Simulation summary

KCuF4 (space group Cmc21) / r2SCAN+rVV10, at 0 K, by one route / spontaneous polarization 3.9 μC cm⁻²
monoclinic NaSiO<sub>2</sub>(OH) (space group P2<sub>1</sub>, monoclinic) / r2SCAN+rVV10, at 0 K, by one route / spontaneous polarization 5.2 μC cm⁻²
SrFe2O4 (space group Cm) / r2SCAN, at 0 K, by one route / spontaneous polarization 11.8 μC cm⁻²
LiH4BO4 (space group P2) / r2SCAN+rVV10, at 0 K, by one route / spontaneous polarization 59.2 μC cm⁻²
AcBiFe2O6 (space group R3) / r2SCAN+rVV10, at 0 K, by one route / spontaneous polarization 60.3 μC cm⁻²